First-principles data

In4PAsSb2 [Amm2] by PET-OMat-S (machine-learned potential) → atomic volume 32.2 Å^3/atom
Mg3BN3 [P4/mmm], mercury atom occupying a boron lattice site (HgB), 1 out of 8 by DFT-LDA (remark: doubtful) → net spin magnetisation per cell 0.000 μ_B, largest local magnetic moment (spin contribution) 0.000 μ_B
α-ZrSi [Pnma], (110) slab, film 5.0 angstroms in thickness by DFT-LDA → density of electronic states g(E) within roughly 0.2 eV on either side of the Fermi level 0.564 states/eV per atom
cesium cobalt hydride Cs3CoH6 [Fm-3m], (110) slab, film 12.4 angstroms in thickness by r2SCAN meta-GGA → ionisation energy 2.38 eV
intermetallic Co5InRhNi [Pm] by SOGGA → density of electronic states g(E) within roughly 0.4 eV on either side of the Fermi level 1.118 states/eV per atom, spin polarization ratio near the Fermi energy -57.26 %, largest local magnetic moment (spin contribution) 1.726 μ_B
intermetallic Sc5Rh2Au [Fmmm], neutral gold vacancy (VAu), 32-atom cell, chemical potentials of the pure elements by r2SCAN meta-GGA → E_f 2.94 eV
Sr6SeTe5 [C2/m], neutral strontium vacancy (VSr) (site 1 of 2), cell size N_atoms = 36 by HISS → calculated largest eigenvalue gap in the neighborhood of the Fermi level 2.579 eV, largest local magnetic moment (spin contribution) 0.327 μ_B
AlAg2BSe4 [I-4], (100) slab, film 8.6 angstroms in thickness by GGA-PBEsol → γ_surf 0.62 J/m^2